Computed values

TlCdSbCl6 (P312) by PET-OMat-S (machine-learned potential) (remark: without LO-TO splitting) → top zone-centre optical mode 237 cm^-1
CoPt3Ni2 (C2/m) by SevenNet-l3i5 (machine-learned potential) (remark: without LO-TO splitting) → top zone-centre optical mode 246 cm^-1
Pb6Se5Te (P-3m1) by PET-OMAD-S (machine-learned potential) (remark: without LO-TO splitting) → top zone-centre optical mode 145 cm^-1
FeCo5Ga6 (Immm) by DFT (PBEsol) (remark: without LO-TO splitting) → top zone-centre optical mode 291 cm^-1
CdZn4S5 (Imm2) by PET-OMAD-S (machine-learned potential) (remark: without LO-TO splitting) → top zone-centre optical mode 329 cm^-1
Mg2La3In (P4/mmm) by DFT (PBEsol) (remark: without LO-TO splitting) → top zone-centre optical mode 199 cm^-1
SrAg2Te2 (C2/c) by DFT (PBEsol) (remark: without LO-TO splitting) → top zone-centre optical mode 182 cm^-1
Zn3Al (R-3m) by SevenNet-0 (machine-learned potential) (remark: without LO-TO splitting) → top zone-centre optical mode 232 cm^-1